Simulation summary

r2SCAN+D3(BJ) run on BaAg2Bi4 (Cmmm) finished: volume = 30.0 Å³ per atom